Simulation summary

Compound & Symmetry & System & Method & Remark & Result \\
\hline
(110) tetragonal TiTaNbC$_{3}$ surface & I4mm, tetragonal & 6.6 Å film & DFT (PBEsol) & - & density of states within about 0.2 eV of the Fermi energy 0.231 states/eV per atom \\
TiN & - & (110) film, about 9 Å thick & revPBE & - & density of states within about 0.2 eV of the Fermi energy 0.404 states/eV per atom \\
(100) orthorhombic ZrNiSi$_{2}$ surface & Pmn2$_{1}$, orthorhombic & 9.7 Å film & DFT (PBEsol) & - & density of states within about 0.2 eV of the Fermi energy 0.428 states/eV per atom \\
B19 MgCd & - & - & DFT (PBE) & - & density of states within about 0.2 eV of the Fermi energy 0.344 states/eV per atom \\
In & Im-3m & (110) surface, 13.2 Å film & DFT (PBEsol) & - & density of states within about 0.2 eV of the Fermi energy 0.566 states/eV per atom \\
trigonal ZrTe$_{2}$ & P$\bar{3}$m1, trigonal & 2D sheet, 1 layer & DFT-LDA & - & density of states within about 0.2 eV of the Fermi energy 0.351 states/eV per atom \\
FeAs$_{2}$ & - & (100)-oriented film, about 10 Å thick, with Sb for the outermost As & DFT (PBEsol) & - & density of states within about 0.2 eV of the Fermi energy 0.664 states/eV per atom; degree of spin polarisation around E$_{F}$ -4.80 %; max. atomic spin moment m$_{s}$ 1.170 Bohr magnetons \\
(11$\bar{2}$0) trigonal MnFeCo surface & P3m1, trigonal & 6.1 Å film & DFT (PBEsol) & doubtful & density of states within about 0.2 eV of the Fermi energy 1.209 states/eV per atom; degree of spin polarisation around E$_{F}$ -32.01 %; max. atomic spin moment m$_{s}$ 3.073 Bohr magnetons \\
GaHg & P213 & (001) surface, 8.6 Å film & DFT-LDA & doubtful & density of states within about 0.2 eV of the Fermi energy 0.289 states/eV per atom \\
(11$\bar{2}$0) rhombohedral RuIr surface & R$\bar{3}$m, rhombohedral & 4.0 Å film & DFT (PBEsol) & - & density of states within about 0.2 eV of the Fermi energy 1.135 states/eV per atom \\
trigonal HfTe$_{2}$ & P$\bar{3}$m1, trigonal & 2D sheet, 3 layers & DFT-LDA & - & density of states within about 0.2 eV of the Fermi energy 0.298 states/eV per atom \\
AuSn & - & (10$\bar{1}$0)-oriented film, about 8 Å thick & DFT (PBEsol) & - & density of states within about 0.2 eV of the Fermi energy 0.488 states/eV per atom \\